{"formula": "monoclinic HfO2", "sg": "P21/c", "case": "F on O's site next to interstitial H, on the O site with 3 Hf neighbours at a mean 2.08 Å, net spin 1 μB at charge +1 and 0 μB at charge 0, in a metastable form at charge +1", "xc": "r2SCAN + one-dimensional multiphonon theory with HSE06 coupling", "remark": "one charge is never the lowest (negative U); one vibration describes it poorly; other routes probably dominate; depends on where the coupling is taken; such values missed their lab check badly, and real capture can be far faster", "direct NMP electron capture cross section, 300 K, charge state +1 [cm²]": 8.4e-15}
{"formula": "Li/Sc co-doped zinc-blende ZnO (25% Li and 25% Sc, as fractions of cation sites)", "case": "stress-free, Zn24Li12Sc12O48 SQS supercell, one configuration", "xc": "r2SCAN+rVV10", "remark": "the same calculation in HSE06 missed its lab check", "calculated energy band gap (counting any defect levels) [eV]": 2.07}
{"formula": "I⁺ fragment ion production via e⁻ + CHI2 → CHI + I⁺ + 2e⁻ in the gas phase", "xc": "PBE0-D3(BJ)//ωB97X-D3(BJ)", "remark": "not checked against measurements; a ground state's spin is unsure", "thermochemical threshold at 0 K [eV]": 13.11}
{"formula": "gas-phase dissociation AlH2(NHMe) → AlH2 + NHMe", "xc": "ωB97M-V//ωB97X-D3(BJ)", "remark": "not checked against measurements", "D_0 [eV]": 4.39}